1. gallium arsenide, O–H complex (O_As–H_i), charge +1, spin 1/2, about Cs symmetry, nucleus: As with 4 Ga at 2.45 Å, 6.09 Å from the atom with the most spin, mean of 2 alike: r²SCAN on HSE06 geometries (remark: this charge is never the stable one) integrated spin magnetization in the atom's Voronoi volume 0.018 electrons
2. 4H-SiC in P63mc, N on C's site next to Si on C's site, 4H polytype, charge 0, spin 1/2, on the hexagonal site of C and the quasi-cubic site of C, about Cs symmetry, nucleus: C with 4 Si at 1.87 to 1.91 Å, 3.53 Å from the atom with the most spin, mean of 2 alike: r²SCAN on HSE06 geometries (remark: this charge is never the stable one) integrated spin magnetization in the atom's Voronoi volume 0.004 electrons
3. hexagonal La2O3 in P-3m1, Ti on La's site, charge 0, spin 1/2, about Cs symmetry, nucleus: Ti with 4 O at 1.91 to 2.03 Å, part of the defect and with the most spin: r²SCAN on HSE06 geometries integrated spin magnetization in the atom's Voronoi volume 0.866 electrons
4. m-hafnium oxide, Lu–Y complex (Lu_Hf–Y_Hf), charge -1, spin 1/2, about C1 symmetry, nucleus: Y with 7 O at 2.17 to 2.34 Å, part of the defect, 2.34 Å from the atom with the most spin: HSE06 hybrid DFT (remark: this charge is never the stable one) integrated spin magnetization in the atom's Voronoi volume -0.005 electrons, PAW-sphere s spin population of the atom -0.001 electrons, PAW-sphere p spin population of the atom -0.004 electrons, d-orbital spin population in the atom's PAW sphere -0.007 electrons
5. carbon in Fd-3m, No. 227, substitutional Ni dopant, charge +1, spin 1/2, about C2v symmetry, nucleus: Ni with 4 C at 1.75 to 1.78 Å, part of the defect and with the most spin: r²SCAN on HSE06 geometries integrated spin magnetization in the atom's Voronoi volume 0.311 electrons
6. beta-Ga2O3 in C2/m, Os on Ga's site, charge +1, spin 1, on the Ga site with 6 O at a mean 2.00 Å, about Cs symmetry, nucleus: Ga with 4 O at 1.82 to 1.88 Å, 3.38 Å from the atom with the most spin, mean of 2 alike: r²SCAN on HSE06 geometries integrated spin magnetization in the atom's Voronoi volume 0.006 electrons
7. corundum (alumina), interstitial Ni atom, charge -1, spin 1/2, about C1 symmetry, nucleus: Ni with 3 O at 1.97 to 2.22 Å and 4 Al at 2.18 to 2.28 Å, part of the defect and with the most spin: DD-PBE0 on HSE06 geometries (remark: this charge is never the stable one) integrated spin magnetization in the atom's Voronoi volume 0.216 electrons
8. monoclinic zirconia in P21/c, No. 14, Mg–Nb complex (Mg_Zr–Nb_Zr), charge -2, spin 1/2, about C1 symmetry, nucleus: Zr with 7 O at 2.06 to 2.28 Å, 3.44 Å from the atom with the most spin: r²SCAN on HSE06 geometries integrated spin magnetization in the atom's Voronoi volume 0.011 electrons
9. HZO in Pc, No. 7, Ta–Y complex (Ta_Hf–Y_Zr), polar orthorhombic phase, Hf and Zr in alternate (001) planes, charge -1, spin 1/2, about C1 symmetry, nucleus: Hf with 7 O at 2.05 to 2.28 Å, 3.79 Å from the atom with the most spin: DD-PBE0 on HSE06 geometries integrated spin magnetization in the atom's Voronoi volume 0.004 electrons
10. indium phosphide, Si–vacancy complex (Si_In–V_In), charge -1, spin 1/2, about C1 symmetry, nucleus: Si with 4 P at 2.24 to 2.33 Å, part of the defect, 4.98 Å from the atom with the most spin: r²SCAN on HSE06 geometries integrated spin magnetization in the atom's Voronoi volume 0.000 electrons
11. germanium, substitutional Cr dopant, at the measured lattice, charge -1, spin 3/2, about C3v symmetry, nucleus: Ge with 3 Ge at 2.42 to 2.46 Å and 1 Cr at 2.46 Å, 2.46 Å from the atom with the most spin, mean of 3 alike: DD-PBE0 on HSE06 geometries (remark: may be spin-contaminated; sensitive to the k-mesh) integrated spin magnetization in the atom's Voronoi volume -0.082 electrons
12. β-silicon nitride, Ge–P complex (Ge_Si–P_Si), charge 0, spin 1/2, about C1 symmetry, nucleus: Si with 4 N at 1.66 to 1.74 Å, 2.99 Å from the atom with the most spin: PBEsol on HSE06 geometries (remark: this charge is never the stable one) integrated spin magnetization in the atom's Voronoi volume 0.028 electrons
13. hafnium silicate in I41/amd, No. 141, Al–Al complex (Al_Si–Al_Si), charge -1, spin 1/2, about Cs symmetry, nucleus: Hf with 8 O at 2.07 to 2.32 Å, 2.19 Å from the atom with the most spin: HSE06 hybrid DFT (remark: this charge is never the stable one) integrated spin magnetization in the atom's Voronoi volume -0.011 electrons, PAW-sphere p spin population of the atom -0.001 electrons, d-orbital spin population in the atom's PAW sphere -0.011 electrons
14. silicon, Se–Se complex (Se_Si–Se_Si), charge +1, spin 1/2, about D3d symmetry, nucleus: Si with 4 Si at 2.35 to 2.36 Å, 5.86 Å from the atom with the most spin, mean of 12 alike: DD-PBE0 on HSE06 geometries (remark: probably depends on the cell's size; sensitive to the k-mesh) integrated spin magnetization in the atom's Voronoi volume 0.006 electrons
15. tetragonal SrTiO3 in I4/mcm, Ni on Ti's site, charge -2, spin 1, about C4h symmetry, nucleus: Ni with 6 O at 2.04 Å, part of the defect and with the most spin: r²SCAN on HSE06 geometries (remark: some of the distortion may be the host's own) integrated spin magnetization in the atom's Voronoi volume 1.670 electrons
16. zircon-type ZrSiO4, vacancy–vacancy complex (V_O–V_Si), charge -3, spin 1/2, about Cs symmetry, nucleus: Si with 4 O at 1.63 to 1.64 Å, 2.93 Å from the atom with the most spin: PBEsol on HSE06 geometries integrated spin magnetization in the atom's Voronoi volume 0.007 electrons
17. zinc oxide, Pd substitutional on Zn, charge +1, spin 3/2, about C3v symmetry, nucleus: Pd with 4 O at 2.03 to 2.06 Å, part of the defect and with the most spin: r²SCAN on HSE06 geometries integrated spin magnetization in the atom's Voronoi volume 1.599 electrons
18. low quartz (silica), Mg–K complex (Mg_Si–K_i), charge 0, spin 1/2, about C1 symmetry, nucleus: Si with 4 O at 1.60 to 1.63 Å, 1.63 Å from the atom with the most spin: HSE06 hybrid DFT (remark: HSE06, which gave the structure, may spread the hole too far) integrated spin magnetization in the atom's Voronoi volume -0.003 electrons, PAW-sphere s spin population of the atom -0.003 electrons, PAW-sphere p spin population of the atom -0.006 electrons, d-orbital spin population in the atom's PAW sphere 0.002 electrons
19. cubic yttrium oxide, Ca–F complex (Ca_Y–F_O), charge +1, spin 1/2, on the Y site with 6 O at a mean 2.28 Å, about C1 symmetry, nucleus: Y with 6 O at 2.22 to 2.31 Å, 2.31 Å from the atom with the most spin: HSE06 hybrid DFT integrated spin magnetization in the atom's Voronoi volume -0.011 electrons, PAW-sphere s spin population of the atom -0.002 electrons, PAW-sphere p spin population of the atom -0.006 electrons, d-orbital spin population in the atom's PAW sphere -0.013 electrons
20. rutile tin dioxide in P42/mnm, No. 136, In–Nb complex (In_Sn–Nb_Sn), charge +1, spin 1/2, about Cs symmetry, nucleus: Sn with 6 O at 2.01 to 2.18 Å, 2.18 Å from the atom with the most spin: DD-PBE0 on HSE06 geometries integrated spin magnetization in the atom's Voronoi volume -0.006 electrons
21. zinc-blende SiGe in F-43m, Cr on Si's site, an ordered alloy, charge -1, spin 3/2, about C3v symmetry, nucleus: Ge with 3 Si at 2.36 to 2.37 Å and 1 Cr at 2.45 Å, 2.45 Å from the atom with the most spin: DD-PBE0 on HSE06 geometries (remark: may be spin-contaminated) integrated spin magnetization in the atom's Voronoi volume 0.010 electrons